First-principles data

Calculations on the gas-phase reaction Ag(hfac)(PH3) → Ag(hfac) + PH3 (hfac: hexafluoroacetylacetonato) with a collision-limit estimate on PBE0-D3(BJ) (remark: not checked against measurements) yield a log10 of an upper bound on the high-pressure rate constant in s⁻¹ (200 °C) of 2.6, a log10 of an upper bound on the high-pressure rate constant in s⁻¹ (300 °C) of 5.1 and a log10 of an upper bound on the high-pressure rate constant in s⁻¹ (400 °C) of 6.8.
Calculations on the gas-phase reaction Sc(iBu)3 → Sc(iBu)2 + iBu with a collision-limit estimate on ωB97M(2)//PBE0-D3(BJ) (remark: not checked against measurements) yield a log10 of an upper bound on the high-pressure rate constant in s⁻¹ (200 °C) of -12.6, a log10 of an upper bound on the high-pressure rate constant in s⁻¹ (300 °C) of -6.8 and a log10 of an upper bound on the high-pressure rate constant in s⁻¹ (400 °C) of -2.7.
Calculations on the gas-phase reaction SiI(NMe2)3 → SiI(NMe2)2 + NMe2 with a collision-limit estimate on ωB97M-V//PBE0-D3(BJ) (remark: not checked against measurements) yield a log10 of an upper bound on the high-pressure rate constant in s⁻¹ (200 °C) of -24.1, a log10 of an upper bound on the high-pressure rate constant in s⁻¹ (300 °C) of -16.3 and a log10 of an upper bound on the high-pressure rate constant in s⁻¹ (400 °C) of -10.9.
With a collision-limit estimate on r²SCAN-D4//PBE0-D3(BJ), we obtain for the gas-phase reaction AlCl2(OH) → AlCl2 + OH (remark: not checked against measurements) a log10 of an upper bound on the high-pressure rate constant in s⁻¹ (200 °C) of -38.4, a log10 of an upper bound on the high-pressure rate constant in s⁻¹ (300 °C) of -28.7 and a log10 of an upper bound on the high-pressure rate constant in s⁻¹ (400 °C) of -21.8.
Calculations on the gas-phase reaction Ru(PhEt)(C4H6) → Ru(PhEt) + butadiene (C4H6: butadiene, PhEt: ethylbenzene) with a collision-limit estimate on PBE0-D3(BJ) (remark: not checked against measurements) yield a log10 of an upper bound on the high-pressure rate constant in s⁻¹ (200 °C) of -17.3, a log10 of an upper bound on the high-pressure rate constant in s⁻¹ (300 °C) of -10.6 and a log10 of an upper bound on the high-pressure rate constant in s⁻¹ (400 °C) of -5.9.
Calculations on the gas-phase reaction MoO2Cl2(PMe3) → MoO2Cl2 + PMe3 with a collision-limit estimate on ωB97M(2)//PBE0-D3(BJ) (remark: not checked against measurements) yield a log10 of an upper bound on the high-pressure rate constant in s⁻¹ (200 °C) of 7.5, a log10 of an upper bound on the high-pressure rate constant in s⁻¹ (300 °C) of 9.4 and a log10 of an upper bound on the high-pressure rate constant in s⁻¹ (400 °C) of 10.7.
Calculations on the gas-phase reaction WEt6 → WEt5 + Et with a collision-limit estimate on r²SCAN-D4//PBE0-D3(BJ) (remark: not checked against measurements; at the collision or kT/h limit) yield a log10 of an upper bound on the high-pressure rate constant in s⁻¹ (400 °C) of 13.1.
With a collision-limit estimate on PBE0-D3(BJ), we obtain for the gas-phase reaction Y(hmds)3 → Y(hmds)2 + hmds (hmds: bis(trimethylsilyl)amido) (remark: not checked against measurements; the functionals disagree widely) a log10 of an upper bound on the high-pressure rate constant in s⁻¹ (200 °C) of -31.4, a log10 of an upper bound on the high-pressure rate constant in s⁻¹ (300 °C) of -21.9 and a log10 of an upper bound on the high-pressure rate constant in s⁻¹ (400 °C) of -15.3.
With a collision-limit estimate on PBE0-D3(BJ), we obtain for the gas-phase reaction B(iBu)Cl2 → BCl2 + iBu (remark: not checked against measurements) a log10 of an upper bound on the high-pressure rate constant in s⁻¹ (200 °C) of -26.5, a log10 of an upper bound on the high-pressure rate constant in s⁻¹ (300 °C) of -18.4 and a log10 of an upper bound on the high-pressure rate constant in s⁻¹ (400 °C) of -12.7.
With a collision-limit estimate on CCSD(T)//PBE0-D3(BJ), we obtain for the gas-phase reaction SiFCl3 → SiCl3 + F (remark: not checked against measurements) a log10 of an upper bound on the high-pressure rate constant in s⁻¹ (200 °C) of -53.6, a log10 of an upper bound on the high-pressure rate constant in s⁻¹ (300 °C) of -41.2 and a log10 of an upper bound on the high-pressure rate constant in s⁻¹ (400 °C) of -32.4.
Calculations on the gas-phase reaction Si(OMe)3(OSiH3) → Si(OMe)3 + OSiH3 with a collision-limit estimate on r²SCAN-D4//PBE0-D3(BJ) (remark: not checked against measurements) yield a log10 of an upper bound on the high-pressure rate constant in s⁻¹ (200 °C) of -42.7, a log10 of an upper bound on the high-pressure rate constant in s⁻¹ (300 °C) of -31.9 and a log10 of an upper bound on the high-pressure rate constant in s⁻¹ (400 °C) of -24.3.
Calculations on the gas-phase reaction Si(NMe2)3(SMe) → Si(NMe2)3 + SMe with a collision-limit estimate on ωB97M(2)//PBE0-D3(BJ) (remark: not checked against measurements) yield a log10 of an upper bound on the high-pressure rate constant in s⁻¹ (200 °C) of -22.5, a log10 of an upper bound on the high-pressure rate constant in s⁻¹ (300 °C) of -15.2 and a log10 of an upper bound on the high-pressure rate constant in s⁻¹ (400 °C) of -10.1.
Calculations on the gas-phase reaction Cu(iPrCp)2 → Cu(iPrCp) + iPrCp with a collision-limit estimate on ωB97M(2)//PBE0-D3(BJ) (remark: not checked against measurements; the functionals disagree widely) yield a log10 of an upper bound on the high-pressure rate constant in s⁻¹ (200 °C) of -4.1, a log10 of an upper bound on the high-pressure rate constant in s⁻¹ (300 °C) of 0.3 and a log10 of an upper bound on the high-pressure rate constant in s⁻¹ (400 °C) of 3.3.
With a collision-limit estimate on ωB97M(2)//PBE0-D3(BJ), we obtain for the gas-phase reaction [CoBr2]2 → 2 CoBr2 (remark: not checked against measurements; a ground state's spin is unsure) a log10 of an upper bound on the high-pressure rate constant in s⁻¹ (200 °C) of 3.6, a log10 of an upper bound on the high-pressure rate constant in s⁻¹ (300 °C) of 6.1 and a log10 of an upper bound on the high-pressure rate constant in s⁻¹ (400 °C) of 7.8.
With a collision-limit estimate on r²SCAN-D4//PBE0-D3(BJ), we obtain for the gas-phase reaction AsBr2 → AsBr + Br (remark: not checked against measurements) a log10 of an upper bound on the high-pressure rate constant in s⁻¹ (200 °C) of -13.2, a log10 of an upper bound on the high-pressure rate constant in s⁻¹ (300 °C) of -8.2 and a log10 of an upper bound on the high-pressure rate constant in s⁻¹ (400 °C) of -4.7.
With a collision-limit estimate on r²SCAN-D4//PBE0-D3(BJ), we obtain for the gas-phase reaction SiH3(NsBu2) → SiH3 + NsBu2 (remark: not checked against measurements) a log10 of an upper bound on the high-pressure rate constant in s⁻¹ (200 °C) of -16.9, a log10 of an upper bound on the high-pressure rate constant in s⁻¹ (300 °C) of -10.6 and a log10 of an upper bound on the high-pressure rate constant in s⁻¹ (400 °C) of -6.3.
With a collision-limit estimate on ωB97M(2)//PBE0-D3(BJ), we obtain for the gas-phase reaction AsCl2(NMe2) → AsCl2 + NMe2 (remark: not checked against measurements) a log10 of an upper bound on the high-pressure rate constant in s⁻¹ (200 °C) of -9.5, a log10 of an upper bound on the high-pressure rate constant in s⁻¹ (300 °C) of -4.5 and a log10 of an upper bound on the high-pressure rate constant in s⁻¹ (400 °C) of -1.0.
Calculations on the gas-phase reaction InH2(OiPr) → InH2 + OiPr with a collision-limit estimate on CCSD(T)//PBE0-D3(BJ) (remark: not checked against measurements) yield a log10 of an upper bound on the high-pressure rate constant in s⁻¹ (200 °C) of -19.6, a log10 of an upper bound on the high-pressure rate constant in s⁻¹ (300 °C) of -13.0 and a log10 of an upper bound on the high-pressure rate constant in s⁻¹ (400 °C) of -8.4.
Calculations on the gas-phase reaction [ZnHF]2 → 2 ZnHF with a collision-limit estimate on r²SCAN-D4//PBE0-D3(BJ) (remark: not checked against measurements) yield a log10 of an upper bound on the high-pressure rate constant in s⁻¹ (200 °C) of 2.5, a log10 of an upper bound on the high-pressure rate constant in s⁻¹ (300 °C) of 4.9 and a log10 of an upper bound on the high-pressure rate constant in s⁻¹ (400 °C) of 6.6.
With a collision-limit estimate on r²SCAN-D4//PBE0-D3(BJ), we obtain for the gas-phase reaction [Al(SMe)3]2 → 2 Al(SMe)3 (remark: not checked against measurements) a log10 of an upper bound on the high-pressure rate constant in s⁻¹ (200 °C) of 1.4, a log10 of an upper bound on the high-pressure rate constant in s⁻¹ (300 °C) of 4.5 and a log10 of an upper bound on the high-pressure rate constant in s⁻¹ (400 °C) of 6.7.
With a collision-limit estimate on ωB97M(2)//PBE0-D3(BJ), we obtain for the gas-phase reaction ZnCl(OiPr) → ZnCl + OiPr (remark: not checked against measurements) a log10 of an upper bound on the high-pressure rate constant in s⁻¹ (200 °C) of -21.2, a log10 of an upper bound on the high-pressure rate constant in s⁻¹ (300 °C) of -14.2 and a log10 of an upper bound on the high-pressure rate constant in s⁻¹ (400 °C) of -9.3.
With a collision-limit estimate on PBE0-D3(BJ), we obtain for the gas-phase reaction InCpMe2 → InCpMe + Me (remark: not checked against measurements) a log10 of an upper bound on the high-pressure rate constant in s⁻¹ (200 °C) of -7.7, a log10 of an upper bound on the high-pressure rate constant in s⁻¹ (300 °C) of -3.0 and a log10 of an upper bound on the high-pressure rate constant in s⁻¹ (400 °C) of 0.2.
With a collision-limit estimate on PBE0-D3(BJ), we obtain for the gas-phase reaction AsMe2(NCO) → AsMe2 + NCO (remark: not checked against measurements) a log10 of an upper bound on the high-pressure rate constant in s⁻¹ (200 °C) of -18.9, a log10 of an upper bound on the high-pressure rate constant in s⁻¹ (300 °C) of -12.4 and a log10 of an upper bound on the high-pressure rate constant in s⁻¹ (400 °C) of -7.8.
Calculations on the gas-phase reaction Bi(iBu)Cl2 → BiCl2 + iBu with a collision-limit estimate on CCSD(T)//PBE0-D3(BJ) (remark: not checked against measurements) yield a log10 of an upper bound on the high-pressure rate constant in s⁻¹ (200 °C) of -3.6, a log10 of an upper bound on the high-pressure rate constant in s⁻¹ (300 °C) of 0.5 and a log10 of an upper bound on the high-pressure rate constant in s⁻¹ (400 °C) of 3.4.
Calculations on the gas-phase reaction TeMe(SiH3) → TeMe + SiH3 with a collision-limit estimate on PBE0-D3(BJ) (remark: not checked against measurements; spin-orbit coupling is treated only roughly) yield a log10 of an upper bound on the high-pressure rate constant in s⁻¹ (200 °C) of -10.5, a log10 of an upper bound on the high-pressure rate constant in s⁻¹ (300 °C) of -5.6 and a log10 of an upper bound on the high-pressure rate constant in s⁻¹ (400 °C) of -2.2.
With a collision-limit estimate on PBE0-D3(BJ), we obtain for the gas-phase reaction ReF2 → ReF + F (remark: not checked against measurements; a ground state's spin is unsure) a log10 of an upper bound on the high-pressure rate constant in s⁻¹ (200 °C) of -44.7, a log10 of an upper bound on the high-pressure rate constant in s⁻¹ (300 °C) of -34.0 and a log10 of an upper bound on the high-pressure rate constant in s⁻¹ (400 °C) of -26.5.
Calculations on the gas-phase reaction NH3 → NH2 + H with a collision-limit estimate on r²SCAN-D4//PBE0-D3(BJ) (remark: not checked against measurements) yield a log10 of an upper bound on the high-pressure rate constant in s⁻¹ (200 °C) of -30.7, a log10 of an upper bound on the high-pressure rate constant in s⁻¹ (300 °C) of -22.4 and a log10 of an upper bound on the high-pressure rate constant in s⁻¹ (400 °C) of -16.5.
Calculations on the gas-phase reaction Ru(CO)4(PF3) → Ru(CO)4 + PF3 with a collision-limit estimate on ωB97M(2)//PBE0-D3(BJ) (remark: not checked against measurements) yield a log10 of an upper bound on the high-pressure rate constant in s⁻¹ (200 °C) of 1.9, a log10 of an upper bound on the high-pressure rate constant in s⁻¹ (300 °C) of 4.8 and a log10 of an upper bound on the high-pressure rate constant in s⁻¹ (400 °C) of 6.9.
With a collision-limit estimate on CCSD(T)//PBE0-D3(BJ), we obtain for the gas-phase reaction Si(OMe)3(dmae) → Si(OMe)3 + dmae (dmae: 2-dimethylaminoethoxo) (remark: not checked against measurements) a log10 of an upper bound on the high-pressure rate constant in s⁻¹ (200 °C) of -37.6, a log10 of an upper bound on the high-pressure rate constant in s⁻¹ (300 °C) of -27.3 and a log10 of an upper bound on the high-pressure rate constant in s⁻¹ (400 °C) of -20.1.
Calculations on the gas-phase reaction WCl4(OH)2 → WCl3(OH)2 + Cl with a collision-limit estimate on ωB97M-V//PBE0-D3(BJ) (remark: not checked against measurements) yield a log10 of an upper bound on the high-pressure rate constant in s⁻¹ (200 °C) of -4.9, a log10 of an upper bound on the high-pressure rate constant in s⁻¹ (300 °C) of -1.0 and a log10 of an upper bound on the high-pressure rate constant in s⁻¹ (400 °C) of 1.8.
With a collision-limit estimate on PBE0-D3(BJ), we obtain for the gas-phase reaction P(NMe2)2 → P(NMe2) + NMe2 (remark: not checked against measurements) a log10 of an upper bound on the high-pressure rate constant in s⁻¹ (200 °C) of -10.9, a log10 of an upper bound on the high-pressure rate constant in s⁻¹ (300 °C) of -5.7 and a log10 of an upper bound on the high-pressure rate constant in s⁻¹ (400 °C) of -2.1.
Calculations on the gas-phase reaction WOCl4(py) → WOCl4 + pyridine (py: pyridine) with a collision-limit estimate on CCSD(T)//PBE0-D3(BJ) (remark: not checked against measurements) yield a log10 of an upper bound on the high-pressure rate constant in s⁻¹ (200 °C) of 7.3, a log10 of an upper bound on the high-pressure rate constant in s⁻¹ (300 °C) of 9.3 and a log10 of an upper bound on the high-pressure rate constant in s⁻¹ (400 °C) of 10.7.